r2SCAN on HSE06 geometries gives interstitial H adjacent to interstitial N in monoclinic hafnia (space group P2$_{1}$/c, monoclinic) (charge -1, spin 1/2, about C1 symmetry, nucleus: Hf with 7 O at 2.12 to 2.30 Å, 1 N at 2.21 Å and 1 H at 2.45 Å, 2.21 Å from the atom with the most spin) (remark: this charge is never the stable one; the isotropic part lacks core polarization) an isotropic component of the ¹⁷⁷Hf hyperfine tensor of -23.1 MHz and an axial part (A∥ − A$_{iso}$)/2 of the ¹⁷⁷Hf hyperfine tensor of -0.53 MHz.